1. TiCl4 adsorbed on fluorinated anatase TiO2(001), with 4.7 terminal F per nm², molecular adsorption, coverage 0.78 nm⁻²: r2SCAN+rVV10 (remark: the real surface's reconstruction is left out) shortest bond from adsorbate Cl to surface Ti 2.45 Å, shortest bond from adsorbate Ti to surface O 1.87 Å, largest change in Ti-Cl bond length on adsorption 0.200 Å
2. NbCl5 adsorbate on a clean TiSi2(001) substrate (C54 phase), molecular adsorption, coverage 0.64 nm⁻²: optB88-vdW (remark: the thin slab distorts; the surface is metastable, as it has a lower form) shortest bond from adsorbate Cl to surface Ti 2.38 Å
3. atomic Cl adsorbed on TiN(111), with a full layer of O in the places of the next N, and H on one O in three, adsorbate surface density 1.08 × 10¹⁸ m⁻²: vdW-DF2 (remark: an idealized termination; a bond of the surface opens) shortest bond from adsorbate Cl to surface Ti 2.26 Å
4. HCl on an otherwise clean Ti(0001) surface, coverage 0.84 per nm², reacted: split into Cl (on Ti) and H (on Ti), 1 Cl-H bond opened: vdW-DF2 shortest bond from adsorbate Cl to surface Ti 2.57 Å